Simulation summary

formula & space group & case & functional & result \\
\hline
tetragonal In2GaAlP4 & I-4, tetragonal & silicon on the phosphorus site & the study of a defect (r²SCAN+rVV10, against HSE06's band edges) & defect's formation energy in mid-gap, under the growth that favours it 1.01 eV \\
monoclinic Pr4Ru3Rh12Hg9B8 & C2/m, monoclinic & - & r2SCAN & volume 17 Å³/atom \\
monoclinic Ca2HfZrN4 & P2/m, monoclinic & - & r2SCAN & density 6.42 g/cm³; energy above competing phases 1 meV/atom; cohesive energy 6.21 eV/atom \\
tetragonal Ti3Ge2Si2Se & I-4m2, tetragonal & - & r2SCAN & shear modulus 88 GPa; Young's modulus 213 GPa \\
Sr5Ca2Mg4O5N4 & R3m & - & r2SCAN & electronic permittivity by r2SCAN 4.25 \\
tetragonal Hf2Ta2Cu2Ge2Si4SeS & P4mm, tetragonal & - & r2SCAN & magnetic moment 0.0 μB/atom \\
Li3SrMnN3 & R-3 & - & r2SCAN & magnetic moment 0.0 μB/atom \\
cubic La3GaN & Pm-3m, cubic & - & r2SCAN & volume 26 Å³/atom \\
tetragonal SrSnF6 & P42/m, tetragonal & - & rev-vdW-DF2 & density 4.48 g/cm³; energy above competing phases -57 meV/atom \\
Sc2CoGe6 & Amm2 & - & r2SCAN & magnetic moment 0.0 μB/atom \\
monoclinic KNaGa2Te4 & C2/c, monoclinic & - & r²SCAN+rVV10 & formation energy -0.7 eV/atom \\
orthorhombic ErBiS3 & Pnma, orthorhombic & - & r²SCAN+rVV10 & shear modulus 28 GPa; Young's modulus 73 GPa \\
chalcopyrite-type CuPN2 & - & - & DD-r²SCANH with spin-orbit coupling & excess of the least direct gap over the band gap by DD-r2SCANH 0.29 eV \\
orthorhombic C12F10 & Fdd2, orthorhombic & - & HSE06 & calculated least direct gap 4.94 eV \\
tetragonal CaYO2 & P4/mmm, tetragonal & - & r2SCAN & bulk modulus 138 GPa \\
NH4In4I5 & P-4 & - & r²SCAN+rVV10 & volume 26 Å³/atom \\
Ca4Ti3O10 & P21/c & (100) surface & the study of adsorption in HSE06 (starting from r²SCAN's structures) & adsorption energy of OH by HSE06 1.50 eV \\
orthorhombic BaSiH4(100) surface & Pnma, orthorhombic & - & r2SCAN & ionization potential 4.8 eV \\
triclinic Ga2C4H12Te2IBr & P1, triclinic & zinc on the gallium site & the study of a defect (r²SCAN+rVV10, against HSE06's band edges) & defect's formation energy in mid-gap, under the growth that favours it 0.37 eV \\
monoclinic PdRuSi2Te2 & P21/c, monoclinic & - & r²SCAN+rVV10 & magnetic moment 0.0 μB/atom \\
MoO3 & I23 & - & r2SCAN & shear modulus 32 GPa; Young's modulus 76 GPa \\
monoclinic NiAlO2 & C2/m, monoclinic & - & r2SCAN & calculated band gap 0.3 eV \\
tetragonal KMgBi & P4/nmm, tetragonal & neutral magnesium vacancy & r2SCAN & change of the net moment by a vacancy 0.00 μB \\
monoclinic Ba2SiTe2S2 & P21/m, monoclinic & - & r²SCAN+rVV10, without spin-orbit coupling, at 300 K & density-of-states mass of the electrons 0.77 mₑ; density-of-states mass of the holes 0.87 mₑ \\